{"compound": "free-standing rutile (P42/mnm) TiO2(110) slab with 6 cation layers", "system": "2×1 cell, bare, 2 Gd and 1 V_O per 38 Å² cell with Gd substituted for Ti, dopants in the outermost cation layer", "method": "r2SCAN+rVV10", "remark": "not checked against measurements; includes a lasting rearrangement of the host", "solution energy (taking up bixbyite Gd2O3 and giving off rutile TiO2) [eV per Gd]": 0.330, "change in the vacuum level difference across the slab relative to the undoped slab (surface closer to the dopants minus surface farther away) [eV]": -0.48}